InAlSe2 (C2/c, no. 15), (001) facet, 9.8 Å film | HSE06 | electron affinity 3.43 eV